Calculations on Cd1 O4 Sn1 Zn1 (space group No. 26) with DFT (PBE) yield a lattice constant a of 3.283 Å, a lattice constant b of 5.276 Å, a lattice constant c of 10.79 Å, a density of 6.410 g/cm³, a mean distance to the nearest neighbour of 2.022 Å and a mean distance from Cd to its 6 nearest neighbours of 2.369 Å.